Calculated properties

HSE06 hybrid DFT run on ordered SrNi2Ge0.5Si0.5 [P-3m1], (10-10) surface plane, 7.0 Å thin film finished: density of states within about 0.2 eV of the Fermi level = 0.404 states/eV per atom
DFT (PBEsol) run on Fe2Si [P4/mmm], (101) surface plane, 10.5 Å thin film finished: work function = 4.51 eV